{"formula": "wurtzite InN", "sg": "P63mc", "case": "-4.5% biaxial strain in the (10-10) plane, other dimensions held", "xc": "hybrid DFT (HSE06)", "computed Eg (direct) [eV]": 0.985, "measured": "unstrained InN (P63mc): band gap = 0.68 eV (300 K, direct)"}
{"formula": "La2MgZnN", "sg": "No. 123", "case": "P = 3 GPa", "xc": "DFT-PBEsol", "volume strain εV [%]": -3.798}
{"formula": "Pt2S3Te", "sg": "No. 156", "xc": "HSE06+D3(BJ)", "remark": "doubtful: it relaxed to a cell whose proportions differ from the given one's by over 8%", "elastic tensor component C33 [GPa]": 48.06, "elastic tensor component C44 [GPa]": 63.21, "Poisson's ratio (Hill)": 0.199}
{"formula": "HgMg4S5", "sg": "No. 119", "xc": "r²SCAN+D4", "remark": "without LO-TO splitting", "highest optical phonon frequency at Γ [cm⁻¹]": 408}
{"formula": "Ca2SSe", "sg": "No. 166", "xc": "PET-OMAD-S (machine-learned potential)", "direction-averaged lattice contribution to the thermal conductivity at 300 K [W/(m·K)]": 9.051, "basal-plane (⊥ c) lattice thermal conductivity at T = 300 K [W/(m·K)]": 8.842, "lattice contribution to the c-axis thermal conductivity at 300 K [W/(m·K)]": 9.469, "average lattice thermal conductivity of the isotopically pure crystal at 300 K [W/(m·K)]": 9.497}
{"formula": "NaClF2", "sg": "No. 194", "xc": "DFT (LDA)", "mean atomic volume [A^3/atom]": 15.4}
{"formula": "Ba3Mg2As4", "sg": "No. 12", "case": "P = 4.5 GPa", "xc": "PET-OMAD-S+D3(BJ) (machine-learned potential)", "remark": "without LO-TO splitting", "highest optical phonon frequency at Γ [cm⁻¹]": 303}
{"formula": "In3NbS4", "sg": "No. 217", "xc": "DFT-PBEsol", "harmonic average of the effective mass of holes over crystal directions [mₑ]": 1.162, "elastic tensor component C11 [GPa]": 56.08, "elastic tensor component C12 [GPa]": 11.61, "elastic tensor component C44 [GPa]": -1.45}
{"formula": "LaCo2Si2", "sg": "No. 139", "case": "same cell size and shape as LaOs2Si2", "xc": "BEEF-vdW", "computed band gap [eV]": 0.00}
{"formula": "HgAlAsSe", "sg": "No. 160", "xc": "PBEsol+D3(BJ)", "lowest zone-centre optic mode frequency (negative when imaginary) [cm⁻¹]": 33.05}
{"formula": "Cu2Sb-type MnAlGe", "sg": "P4/nmm", "xc": "SevenNet-0 (machine-learned potential)", "lowest zone-centre optic mode frequency (negative when imaginary) [cm⁻¹]": 87.98}
{"formula": "Sn2SiC", "sg": "No. 156", "case": "uniaxial [0001] strain of +2%", "xc": "hybrid DFT (HSE06)", "mean density of states in a window of roughly ±0.2 eV centred on EF [states/eV per atom]": 0.106, "strain energy Es [meV/atom]": 4.949, "applied uniaxial stress (σ > 0 for tension) [GPa]": 3.737}